Simulation summary

[HSE06 + transition-state theory with a kT/h prefactor] a C dangling bond (backed by three C, a C on a Si site of the top layer) near the interface of SiO2 on the polar faces of 4H-SiC (model 4), 0.9 Å into the 4H-SiC from interface 1, the Si face, (0001), of 4H-SiC against SiO2, total charge -1, reaction: C-H → bare C + H in a nearby bond (remark: one path at one site in one model; the bonds that change differ from those named; the products have a lower arrangement; this method missed its lab check): zero-point-corrected log10 of the reverse reaction rate in s⁻¹ at 125 °C = -3.0, zero-point-corrected log10 of the reverse reaction rate in s⁻¹ at 400 °C = 3.8
[HSE06] cation-codoped polar orthorhombic Hf0.5Zr0.5O2 containing Ba (3.12% of cation sites) and Ta (6.25% of cation sites), zero pressure, one Zr15Hf14Ta2BaO64 SQS (remark: not checked against measurements): unit-cell edge length a = 5.278 Å, b-axis lattice constant = 5.063 Å, c-axis length = 5.093 Å
[r²SCAN+rVV10] one Si atom on free-standing monolayer h-BN with a single B vacancy whose 3 rim atoms are replaced by O (remark: r2SCAN+rVV10 missed the one such barrier measured; bonds of the sheet break open): energy at the translocation transition state referenced to the gas-phase atom = 1.35 eV, E_TS for crossing the sheet vs an adatom on the pristine sheet = 2.09 eV
[HISS] vacancy on a W site near the interface of amorphous Al2O3 on monolayer WSe2, 3.2 Å into the monolayer WSe2 from interface 2, at a site bonded to 6 Se, Fermi level at the VBM of monolayer WSe2, against bcc W (remark: one site in one model; the carrier is trapped on other atoms nearby; a hybrid's energy for a metal is a doubtful reference; not checked against measurements): defect formation energy E_f for q = -1 = 6.59 eV, defect formation energy E_f for q = -2 = 7.58 eV
[r2SCAN] bulk AlAs (F-43m) in which Ge substitutes for 6.25% of the As (N_Ge = 1.4×10²¹ cm⁻³), neutral dopants in a periodic supercell, undoped r2SCAN lattice parameters, without SOC (remark: not checked against measurements): retained spectral weight (unfolded band, Fermi surface) = 61 %, contribution of germanium orbitals to the band on the Fermi surface (FS) = 22 %, contribution of the replaced host atom to the band at the Fermi surface before doping = 5.1 %
[rev-vdW-DF2] reaction Ni(CO)* → Ni* + CO* on Al-terminated NiAl(100) (remark: this method puts whole depositions too far uphill): reaction energy for separately adsorbed reactants and products = 0.23 eV
[HSE06] β-silicon carbide, defect pair of substitutional aluminum on the silicon site and substitutional boron on the carbon site (Al_Si–B_C), minimum-energy configuration at every charge state (remark: the pair may not be bound; not checked against measurements): (-1/-2) defect level above the top of the valence band = 2.05 eV, pressure coefficient of the (-1/-2) charge transition level with respect to the valence band edge = 5 meV/GPa, pressure coefficient of the energy separation from the (-1/-2) level up to the CBM = -7 meV/GPa
[HSE06] c-boron nitride, substitutional manganese on the boron site (Mn_B), charge -1, spin 5/2, about Td symmetry, nucleus: B with 4 N at 1.56 to 1.57 Å, 4.44 Å from the atom with the most spin, mean of 12 alike (remark: in a test radical the isotropic part was over 25% off the all-electron value): isotropic hyperfine parameter a for ¹¹B = -0.02 MHz, b(¹¹B) (A∥ = a + 2b) = 0.28 MHz
[r2SCAN] B on a Si site at the Si-terminated NiSi2(111)/N-terminated TiN(111) coincidence interface, 1 solute per 0.88 nm², 7:12 surface unit cell match, twist angle 10.9°, TiN strain -2.8% and -2.8% (remark: not checked against measurements; an idealized interface, with no sites tried inside the TiN; the conductor would break within itself first; the fracture surfaces are metastable): free-surface segregation energy E_seg^FS (solute on the TiN fracture surface, referenced to a substitutional site in bulk NiSi2, negative if bound) = -2.20 eV
[RPBE//rev-vdW-DF2] reaction CH4* → CH3* + H* on Si-terminated tetragonal WSi2(112) precovered with 4.8 CH3 per nm², lateral cell area: 1.24 nm² (remark: not checked against measurements): reaction energy for separately adsorbed reactants and products = 1.17 eV
[ωB97M-V/SMD//B3LYP-D4] oxidation of the Si–H bond in the silicon cluster model SiH(SiH3)2–H by HO2⁻ in aqueous solution, stepwise oxidative pathway, 1 M etchant, 4 added explicit waters (remark: this method missed its lab check): free energy of the pre-reaction complex with respect to the isolated reactants at 25 °C = 17.7 kJ mol⁻¹, G(TS1) − G(separated reactants) for Si–O formation at 25 °C = 32.9 kJ mol⁻¹, free energy of the adduct intermediate relative to the isolated reactants at 25 °C = 23.5 kJ mol⁻¹, free energy of the second transition state (formation of the H-O bond with cleavage of the Si-H and O-O bonds) with respect to the isolated reactants at 25 °C = 83.3 kJ mol⁻¹, Gibbs free energy of the product complex relative to the separated reactants at 25 °C = -408.0 kJ mol⁻¹
[optB88-vdW//rev-vdW-DF2] reaction CH3OH* → CH2OH* + H* on Ru(0001) precovered with 1.3 DMBD per nm², 1.59 nm² cell, dmbd: 2,3-dimethylbutadiene (remark: the same calculation in rev-vdW-DF2 missed its lab check on clean surfaces' barriers; the clean surface's cell may differ in width): coverage-induced shift of the transition-state energy from its clean-surface value, both relative to the gas phase = 0.13 eV
[r²SCAN+rVV10] Cl-terminated Si(001)-(2×1), reaction SiH4(g) + Cl* → SiH3* + HCl(g) (exchange with a surface group; the two bonds swap partners) at a surface Ge atom next to Si, lateral cell area of 2.36 nm² (remark: not checked against measurements; a higher saddle may lie on the way; other bonds change too; the saddle covers only a later part of the step; the saddle covers only part of the step): E_a,rev (from adsorbed products) = 1.13 eV
[r²SCAN with HSE06 band edges] zinc blende ZnS (F-43m), substitutional iron on the zinc site (Fe_Zn) (remark: such peaks were too low in GaN; this method missed its lab check on levels): E_em (radiative e⁻ capture, initial charge +1) = 2.03 eV
[LDA] magnesium- and tantalum-codoped HfO2, space group Pbcn (No. 60), cation-site fractions 3.12% Mg and 6.25% Ta, zero pressure, one Hf29Ta2MgO64 SQS (remark: not checked against measurements): shortest axis of the pseudocubic unit cell = 4.865 Å, intermediate edge length of the pseudocubic cell = 5.137 Å, largest pseudocubic lattice parameter = 5.638 Å
[r²SCAN+rVV10] initially bare (110)-oriented rutile GeO2 after a surface uptake of 3.7 × 10¹⁴ HF/cm², removal of one surface atom as H2O(g), A = 1.07 nm² per surface cell (remark: not checked against measurements; an upper bound; sensitive to the slab's thickness): lowest removal energy found among the sites, with any ligands supplied by the surface = 3.33 eV
[CCSD(T)//ωB97X-D3(BJ)] In(CH3O)Cl2 + CH3OH → In(CH3O)2Cl + HCl (gas-phase protonolysis): enthalpy change from reactants to products at 298 K = 79.3 kJ mol⁻¹
[rev-vdW-DF2] dissociation of adsorbed AlH(CH3)2 into adsorbed AlH(CH3) and CH3 on the Al/Ir-terminated IrAl(110) surface bearing 7.8 Cl atoms per nm², lateral cell area: 1.02 nm² (remark: this method missed its lab check on clean surfaces' barriers; the layer rearranges into a higher form than its reference, and a lower one may exist; the saddle has no imaginary mode on a rigid slab; the surface itself rearranges; the barrier may be too low, as DFT didn't follow the whole path): reverse barrier height, E_b,rev, from products at infinite separation on the surface = 1.07 eV
[LDA] polar orthorhombic Hf0.5Zr0.5O2 (space group 29) with a cation-site Ce fraction of 6.25%, (001)-oriented film at +3% epitaxial strain, biaxial, one Hf15Zr15Ce2O64 special quasirandom structure, uniform switching through the t-phase (remark: not checked against measurements; the tetragonal structure is no minimum here, so the path may pass by others): reaction energy of polarization switching, E_final − E_initial, without dopant rearrangement = 2.9 meV per formula unit, half of the polarisation reversal 2P_s along the c-axis = 44.1 μC cm⁻²
[r²SCAN on r²SCAN+rVV10 geometries] Ir(111) with a quarter monolayer of O adsorbed at fcc hollows in a (2×2) pattern, Cl atom (bonded to 3 Ir of the surface) of reacted SOCl2 (split into ClOS (on Ir and O) and Cl (on Ir)), areal coverage of 0.98 per square nanometer (remark: other products may be lower): Bader effective charge of chlorine in the ground state = -0.32 e, final-state Bader charge of Cl, including the core-hole charge = 0.04 e, increase in the adsorbate's Bader electron population with the core hole (an overestimate of the charge transfer) = 0.69
[optB86b-vdW on r²SCAN geometries] molybdenum phosphide (P-6m2), substitutional rhodium on the molybdenum site (Rh_Mo) (remark: not checked against measurements): solution energy of Rh relative to bulk Rh and bulk Mo = 1.15 eV
[r²SCAN ΔSCF on HSE06 geometries] bilayer of a-ZrO2 on top of a-Al2O3, O atom (bonded to 3 Al at 1.80 to 1.95 Å and 1 Zr at 2.49 Å; 2.2 Å from the defect's centre; 1.8 Å into the amorphous Al2O3 from the interface) at an O vacancy (charge 0; 3.0 Å into the amorphous Al2O3 from the interface) in a stack (remark: atoms' shifts narrowly missed their lab check; one small model of the interface; includes this model's interface dipole): O 1s binding energy shift relative to the average inside the defect-free amorphous ZrO2 = 0.56 eV
[rev-vdW-DF2] bare Mo(110), band of the C-C stretch of CH3 bonded to C (mixed with the rock of CH3 bonded to C; O-C stretch of CH bonded to two C and O; the lower in wavenumber of 2 such; one mode per cell) at the reacting site after the step AlMe2(OiPr) → AlMe(OiPr)* + Me*, 1.1 nm² cell (remark: the product may have lower forms): bond length averaged over the stretching bonds = 1.515 Å
[HSE06 (partly with r²SCAN force constants) + T-matrix and Boltzmann transport] indium gallium zinc oxide (R3m), substitutional platinum on the indium site (Pt_In), ordered model, q = +1, n_def = 1×10²⁰ cm⁻³, without phonon-carrier scattering (remark: the same calculation in r2SCAN missed its lab check on dopants that give free carriers; the defect's scattering is probably a little low; the real, disordered material conducts heat much less well): κ_ph(300 K) along c = 16.5 W m⁻¹ K⁻¹